Within PBEsol+SOC, CoCuO4 (space group I41md) is found to have a net spin moment of 0.31 μB per atom. Within r2SCAN+rVV10, double perovskite Ba$_{2}$NiMoO$_{6}$ is found to have a net spin moment of 0.20 μB per atom. FePd$_{3}$Au (space group Cmcm) (constrained to the FePd$_{3}$Cu lattice) was studied in HSE, where its net spin moment equals 0.89 μB per atom. Within HSEsol, Fe$_{5}$Co$_{2}$Ni (space group R3m) is found to have a net spin moment of 2.47 μB per atom. Within WC, MnRh$_{2}$In (space group P4/mmm) (ε$_{biax}$ = +2% in the (001) plane, all other strains zero) is found to have a net spin moment of 1.10 μB per atom. Ba$_{2}$Cu$_{2}$CoO$_{2}$Se$_{2}$ (space group I4/mmm) was studied in AM05, where its net spin moment equals 0.24 μB per atom. SrYFe$_{2}$O$_{5}$ (space group P4/mmm) was studied in HSE12s, where its net spin moment equals 1.00 μB per atom. MnNi$_{6}$Cd (space group P4/mmm) was studied in GGA-PBEsol, where its net spin moment equals 0.68 μB per atom. Hf2MnSe4 (space group C2/m) was studied in r²SCAN, where its net spin moment equals 0.58 μB per atom. Within PBEsol+SOC, MgCrH$_{6}$ (space group R$\bar{3}$) is found to have a net spin moment of 0.25 μB per atom. Within GGA-PBEsol, FeF$_{2}$ (space group I4/mmm) is found to have a net spin moment of 0.00 μB per atom. As measured, FeF2 (amorphous) has a saturation moment per atom of 1.3 μB (film, approximate; saturated at high field, below 21 K, magnetization). Within GGA-PBEsol, MnPt2Al (space group Cmmm) (+2% biaxial strain in the (010) plane) (remark: not the ground state) is found to have a net spin moment of 1.05 μB per atom.